## GeS, substitutional Pb impurity at the Ge site (Pb_Ge) in a sheet, substituted fraction x = 1/16
r2SCAN+rVV10 results
remark: doubtful
electron affinity: 3.35 eV

## InGaO₃ (space group R3c), (112̄0) surface, 5.3-Å-thick slab
GGA-PBEsol results
electron affinity: 5.42 eV

## GeSb₂Se₄ (space group R3m), nanosheet, layer number N = 1
GGA-PBE results
remark: doubtful
electron affinity: 4.73 eV

## beta-Y₂Si₂O₇, (110) surface, 16.1-Å-thick slab
LDA results
electron affinity: 2.25 eV

## Ca₄Sb₂Se (space group P6̄m2), (112̄0) surface, 9.9-Å-thick slab
GGA-PBE results
electron affinity: 1.34 eV

## ordered Si₀.₅Ge₀.₅ (space group I4̄m2), (100) surface, film thickness: 7.8 Å, termination: H
PBE0@PBE results
electron affinity: 2.81 eV

## perovskite BaZrS₃ (space group Pnma), (001) surface, 10.6-Å-thick slab
GGA-PBE results
electron affinity: 4.75 eV

## InGaN2 (space group P3m1), (11-20) surface, 8.3 Å film
LDA results
electron affinity: 4.90 eV

## PbSn₄Te₅ (space group I4/mmm), (110) surface, 12.9-Å-thick slab
SCAN results
electron affinity: 3.64 eV

## NaNO₂ (space group Imm2), (110) surface, 9.1-Å-thick slab
r²SCAN results
electron affinity: 3.13 eV

## GaAl₂Sb₃ (space group Imm2), (010) surface, 19.6-Å-thick slab
r²SCAN results
electron affinity: 4.04 eV

## ScCu₂InO₄ (space group P3̄m1), (112̄0) surface, 8.1-Å-thick slab
WC results
electron affinity: 3.61 eV